Calculated properties

Task: estimate the DFT (PBEsol) result for Mn_{i} diffusion in monoclinic hafnium oxide [P21/c, No. 14] (path: the lowest for long-range travel within one plane, charge +3) (remark: a rival form or path lies close; the supercell may bias an open shell's anisotropy; not checked against measurements).
Answer: lowest principal value of the elastic dipole difference, saddle point minus orientation-averaged ground state (positive = expansive) 8.2 eV, intermediate principal value of the saddle-point elastic dipole tensor relative to the orientation-averaged ground state (positive = expansive) 16.2 eV and largest eigenvalue of ΔPij = Pij(saddle) − ⟨Pij(ground state)⟩ averaged over orientations (positive for lattice expansion) 28.9 eV